DFT results

CsYTe₄ (P4/nbm) / r2SCAN+rVV10 / incompressibility 31 GPa
Cs₂TiH₄F₁₀ (P2₁/c) / r2SCAN shifted to the HSE06 gap / n∞ 1.45 / high-frequency dielectric constant 2.11 / refractive index at 589 nm 1.46 / long-wavelength Δn 0.044 / Δn at 589 nm 0.045 / Abbe value 68